BaS (space group P63/mmc) by DFT-LDA → shear modulus (Hill average) 24.83 GPa, Young's modulus (Hill average) 63.80 GPa, elastic constant C11 71.65 GPa, elastic constant C12 38.03 GPa, elastic constant C13 29.70 GPa
Ca₄Zn₂Al (space group No. 166) by r²SCAN → energy of formation -0.16 eV/atom
AlBN₂ (space group No. 156) by DFT-LDA → calculated smallest direct gap 5.455 eV
PtSeO₄ (space group No. 63), external pressure of 5 GPa by DFT-LDA → calculated band gap 0.58 eV